Calculated properties

At the PBE level, Ag3AuIn4N4I4 (space group C2) shows an average bond length from Ag to its 2 closest atoms of 2.186 Å and an average bond length from Au to its 2 closest atoms of 2.100 Å.